Computed values

formula; symmetry; system; functional; remark; formation energy E_f [eV]
ZrHf3Ca4S12; #6; neutral S vacancy (site 7 of 12), vs. pure elements, 40 atoms/cell; DFT (PBEsol); -; 3.26
Hf4CN2; I4/mmm; neutral C vacancy, 35-atom cell, from the pure elements; DFT-LDA; -; 2.35
zincblende BP; -; neutral antisite B on the P sublattice, supercell size: 54 atoms, chemical potential limit: P-rich; PET-OMat-S (machine-learned potential); -; 3.75
layered hexagonal AlN; -; neutral N vacancy, supercell size: 32 atoms, chemical potential limit: N-rich; DFT-LDA; doubtful: it includes the strain energy of another functional's geometry; 6.01
Cd2SeTe; P1; neutral Te vacancy (site 1 of 3), 24-atom cell, from the pure elements; DFT (PBE); doubtful: it includes the strain energy of another functional's geometry; 2.13
YCo2Ge2; I4/mmm; neutral Co-on-Ge antisite, 25-atom cell, from the pure elements; PET-OMat-S (machine-learned potential); -; 1.65
BiSb3Se3Te3; #8; neutral Se self-interstitial, vs. pure elements, 30 atoms/cell; PET-OMat-S+D3(BJ) (machine-learned potential); -; 1.31
Ti2PbBaO6; #99; neutral Pb self-interstitial, vs. pure elements, 30 atoms/cell; rVV10; doubtful: it includes the strain energy of another functional's geometry; 8.72
MoW3S4Te4; #6; neutral S vacancy (site 4 of 4), vs. pure elements, 24 atoms/cell; PET-OMat-S (machine-learned potential); doubtful: it includes the strain energy of another functional's geometry; 2.75
Cu2Sb; #129; neutral Sb vacancy, supercell size: 24 atoms, chemical potential limit: Sb-rich; r2SCAN meta-GGA; -; 1.68
Al2InN3; #36; neutral antisite In on the Al sublattice (site 1 of 2), vs. pure elements, 24 atoms/cell; DFT (PBEsol); doubtful: it relaxed to a cell whose proportions differ from the given one's by over 8%; 3.30
Ga3In4As7; #8; neutral As vacancy (site 4 of 7), vs. pure elements, 42 atoms/cell; DFT-LDA; doubtful: it includes the strain energy of another functional's geometry; 2.88
hexagonal Laves phase Al2Hf; -; neutral antisite Al on the Hf sublattice, supercell size: 36 atoms, chemical potential limit: Hf-rich; PET-OMat-S (machine-learned potential); -; 2.42
Lu2Si4TaNbO16; #115; neutral Si vacancy (site 1 of 3), vs. pure elements, 24 atoms/cell; AM05; doubtful: it includes the strain energy of another functional's geometry; 10.50
Na3Li3CdBr8; C2/m; neutral Cd-on-Na antisite (site 1 of 2), 30-atom cell, from the pure elements; PBEsol+D3(BJ); -; 3.76
ZnMg2O3; #164; neutral antisite Zn on the Mg sublattice, vs. pure elements, 24 atoms/cell; PBE+D3; doubtful: it includes the strain energy of another functional's geometry; 2.76
Cu; -; neutral C in an interstitial position, vs. pure elements, 27 atoms/cell; DFT (PBEsol); doubtful; 2.76
Zn3BeO4; #121; neutral Zn vacancy (site 1 of 2), vs. pure elements, 32 atoms/cell; DFT (PBE); doubtful: it includes the strain energy of another functional's geometry; 5.05
GaIn3N4; #215; neutral In vacancy, vs. pure elements, 32 atoms/cell; DFT (PBEsol); -; 6.21
rocksalt BaS; -; neutral Cu in an interstitial position, supercell size: 32 atoms, chemical potential limit: S-rich; SevenNet-0+D3(BJ) (machine-learned potential); -; 1.44
GeSi4C; #156; neutral C vacancy, vs. pure elements, 24 atoms/cell; DFT (PBEsol); -; -1.18
NiPdTi2Si4; #6; neutral antisite Pd on the Si sublattice (next to 2 Ni, 1 Pd, 3 Si and 4 Ti), vs. pure elements, 32 atoms/cell; DFT (PBEsol); -; 0.32
SiP; -; neutral P vacancy (site 1 of 3) in a sheet, 36-atom cell, Si-rich; MACE-MPA-0 (machine-learned potential); -; 1.59
AlScN2; #160; neutral Al vacancy, vs. pure elements, 28 atoms/cell; MACE-MPA-0 (machine-learned potential); -; 7.16
CdHgSeTe; #25; neutral Cu in an interstitial position, vs. pure elements, 32 atoms/cell; DFT (PBEsol); doubtful: it includes the strain energy of another functional's geometry; 1.04
Hf3Si3P8; C2; neutral Hf-on-Si antisite (6-fold site), 28-atom cell, from the pure elements; PET-OMat-S (machine-learned potential); -; -2.08
SnZrSe4; #74; neutral antisite Zr on the Sn sublattice, vs. pure elements, 24 atoms/cell; DFT (PBE); -; -3.26
Sn2GeSi3N8; #6; neutral antisite Ge on the Sn sublattice (site 1 of 2), vs. pure elements, 28 atoms/cell; DFT (PBEsol); -; -1.44
NbTaY2O8; #5; neutral O self-interstitial, vs. pure elements, 24 atoms/cell; DFT (PBE); -; 1.52
Bi2Tl; #191; neutral Bi vacancy, supercell size: 36 atoms, chemical potential limit: Bi-rich; rSCAN; doubtful: it includes the strain energy of another functional's geometry; 0.31
RuTiO4; #113; neutral Ti vacancy, vs. pure elements, 24 atoms/cell; r2SCAN meta-GGA; -; 10.48
Ga3AsSb2; Imm2; neutral As vacancy, 30-atom cell, from the pure elements; DFT (PBEsol); -; 2.82